First-principles data

Q: What does DFT-r2SCAN give for cubic Mn2FeGe (#216) (remark: without LO-TO splitting)?
A: The highest phonon wavenumber at q = 0 (without LO–TO splitting) is 285 cm-1.

Task: estimate the MS1 result for orthorhombic Sm2ZnAl (#65).
Answer: maximum atom-resolved spin moment 5.446 Bohr magnetons